Computed values

compound  space group  case  theory  total spin population on the In atoms [electrons]  total spin population on the O atoms [electrons]  total spin population on the Pd atoms [electrons]
bixbyite indium oxide  Ia-3, No. 206  substitutional palladium on the indium site (Pd_In), charge 0, spin 1/2, on the In site with 6 O at a mean 2.18 Å, about Ci symmetry  r2SCAN on HSE06 geometries  0.01  0.36  0.63